DFT results

DFT-r2SCAN run on Nb6InGa (space group R-3) finished: wavelength (dip in reflectance) = 480 nm, reflectance (dip in reflectance) = 53 %
DFT-r2SCAN run on LaIn (space group P4/mmm) finished: elastic constant (C11) = 61.0 GPa, elastic constant (C12) = 30.3 GPa, elastic constant (C13) = 50.8 GPa, elastic constant (C33) = 69.9 GPa, elastic constant (C44) = 37.7 GPa, elastic constant (C66) = 43.4 GPa
DFT-r2SCAN run on La₂Zn₂Ge₃ (space group Cmcm) finished: mean Bader charge (La) = 1.41 e, mean Bader charge (Zn) = -0.03 e, mean Bader charge (Ge) = -0.92 e
r2SCAN+rVV10 run on Cs₄TlCe₃Se₈ (space group R3̄m) finished: mean Bader basin volume (Cs) = 38.4 Å³, mean Bader basin volume (Tl) = 26.1 Å³, mean Bader basin volume (Ce) = 21.1 Å³, mean Bader basin volume (Se) = 38.2 Å³